When CsVCl6 [R-3] is calculated with PBEsol, the G_VRH is 4.78 GPa, the Young's modulus (Voigt–Reuss–Hill average) is 12.47 GPa, the elastic stiffness coefficient c11 is 17.52 GPa, the elastic stiffness coefficient c12 is 7.18 GPa and the elastic stiffness coefficient c13 is 5.26 GPa.
When RbLiZnF6 [P312] is calculated with PET-MAD-S 1.6 (machine-learned potential), the G_VRH is 11.75 GPa, the Young's modulus (Voigt–Reuss–Hill average) is 30.75 GPa, the elastic stiffness coefficient c11 is 43.34 GPa, the elastic stiffness coefficient c12 is 20.52 GPa, the elastic stiffness coefficient c13 is 17.38 GPa and the elastic stiffness coefficient c33 is 44.26 GPa.
We ran MACE-MPA-0 (machine-learned potential) on Pt5Sn2 [P4/mmm] and found that its G_VRH is 46.02 GPa, its Young's modulus (Voigt–Reuss–Hill average) is 125.8 GPa, its elastic stiffness coefficient c11 is 208.4 GPa, its elastic stiffness coefficient c12 is 143.5 GPa, its elastic stiffness coefficient c13 is 134.1 GPa and its elastic stiffness coefficient c33 is 187.3 GPa.
We ran PET-OMat-S (machine-learned potential) on InGaNBi [Pm] and found that its G_VRH is 21.55 GPa, its Young's modulus (Voigt–Reuss–Hill average) is 55.46 GPa, its Hill-averaged Poisson ratio is 0.287, its longitudinal sound speed in the polycrystalline material is 3.098 km/s, its transverse acoustic velocity vT in polycrystalline form is 1.694 km/s and its Debye temperature derived from elastic moduli is 199.1 K.
We ran PET-OMAD-S (machine-learned potential) on ordered In0.4Al0.6As0.8Sb0.2 [R3m] and found that its G_VRH is 27.88 GPa, its Young's modulus (Voigt–Reuss–Hill average) is 71.98 GPa, its elastic stiffness coefficient c11 is 99.54 GPa, its elastic stiffness coefficient c12 is 38.72 GPa, its elastic stiffness coefficient c13 is 32.28 GPa and its elastic stiffness coefficient c33 is 110.3 GPa.
We ran PET-OMat-S (machine-learned potential) on ZrTiPt [P4/nmm] and found that its G_VRH is 47.07 GPa, its Young's modulus (Voigt–Reuss–Hill average) is 127.2 GPa, its elastic stiffness coefficient c11 is 206.0 GPa, its elastic stiffness coefficient c12 is 118.5 GPa, its elastic stiffness coefficient c13 is 125.4 GPa and its elastic stiffness coefficient c33 is 148.3 GPa.
When Sr2ScRuO6 [Fm-3m] is calculated with MACE-MPA-0 (machine-learned potential) (remark: not the ground state), the G_VRH is 75.91 GPa, the Young's modulus (Voigt–Reuss–Hill average) is 194.8 GPa, the elastic stiffness coefficient c11 is 277.9 GPa, the elastic stiffness coefficient c12 is 85.31 GPa, the elastic stiffness coefficient c44 is 64.69 GPa and the Hill-averaged Poisson ratio is 0.283.
We ran PBEsol on RbCdIrBr5Cl [P1] and found that its G_VRH is 6.15 GPa, its Young's modulus (Voigt–Reuss–Hill average) is 16.30 GPa, its highest phonon frequency at q = 0 for the cell used in the calculation is 305.4 cm⁻¹, its ΔH_mix relative to RbCdIrCl6 (P312) and RbCdIrBr6 (P312) is -0.373 meV/atom, its Hill-averaged Poisson ratio is 0.324 and its longitudinal sound speed in the polycrystalline material is 2.267 km/s.
We ran PET-OMat-S (machine-learned potential) on LiMgInO3 [Imm2] and found that its G_VRH is 71.94 GPa, its Young's modulus (Voigt–Reuss–Hill average) is 180.5 GPa, its Hill-averaged Poisson ratio is 0.255, its longitudinal sound speed in the polycrystalline material is 6.574 km/s, its transverse acoustic velocity vT in polycrystalline form is 3.772 km/s and its Debye temperature derived from elastic moduli is 567.5 K.
When Ba2HgP2 [I4/mmm] is calculated with PBEsol, the G_VRH is 9.92 GPa, the Young's modulus (Voigt–Reuss–Hill average) is 26.79 GPa, the elastic stiffness coefficient c11 is 62.71 GPa, the elastic stiffness coefficient c12 is 27.72 GPa, the elastic stiffness coefficient c13 is 3.93 GPa and the elastic stiffness coefficient c33 is 72.32 GPa.
We ran PET-OMat-S+D3(BJ) (machine-learned potential) on B6Sb5P [P31m] and found that its G_VRH is 91.56 GPa, its Young's modulus (Voigt–Reuss–Hill average) is 215.9 GPa, its highest phonon frequency at q = 0 for the cell used in the calculation is 708.4 cm⁻¹, its ΔH_mix relative to BP (P63mc) and BSb (P63mc) is 30.10 meV/atom, its Hill-averaged Poisson ratio is 0.179 and its HV (empirical estimate) is 13.82 GPa.
When VPd2Ag [P4/mmm] is calculated with PET-OMAD-S (machine-learned potential), the G_VRH is 65.01 GPa, the Young's modulus (Voigt–Reuss–Hill average) is 172.8 GPa, the elastic stiffness coefficient c11 is 282.8 GPa, the elastic stiffness coefficient c12 is 87.91 GPa, the elastic stiffness coefficient c13 is 137.3 GPa and the elastic stiffness coefficient c33 is 228.6 GPa.
When CdB2GeO6 [R-3] is calculated with PBEsol, the G_VRH is 71.43 GPa, the Young's modulus (Voigt–Reuss–Hill average) is 186.4 GPa, the elastic stiffness coefficient c11 is 352.3 GPa, the elastic stiffness coefficient c12 is 128.7 GPa and the elastic stiffness coefficient c13 is 98.97 GPa.
When SrHg2Mg2 [I4/mmm] is calculated with MACE-MPA-0 (machine-learned potential), the G_VRH is 8.10 GPa, the Young's modulus (Voigt–Reuss–Hill average) is 22.40 GPa, the elastic stiffness coefficient c11 is 33.89 GPa, the elastic stiffness coefficient c12 is 32.87 GPa, the elastic stiffness coefficient c13 is 26.37 GPa and the elastic stiffness coefficient c33 is 49.38 GPa.
When TaPtGe [P21/m] is calculated with PET-OMat-S (machine-learned potential), the G_VRH is 58.05 GPa, the Young's modulus (Voigt–Reuss–Hill average) is 156.0 GPa, the Hill-averaged Poisson ratio is 0.344, the longitudinal sound speed in the polycrystalline material is 4.032 km/s, the transverse acoustic velocity vT in polycrystalline form is 1.967 km/s and the Debye temperature derived from elastic moduli is 258.1 K.
When W3Fe [R-3m] is calculated with PET-OMat-S (machine-learned potential), the G_VRH is 78.95 GPa, the Young's modulus (Voigt–Reuss–Hill average) is 213.6 GPa, the Hill-averaged Poisson ratio is 0.352, the longitudinal sound speed in the polycrystalline material is 4.510 km/s, the transverse acoustic velocity vT in polycrystalline form is 2.153 km/s and the Debye temperature derived from elastic moduli is 293.6 K.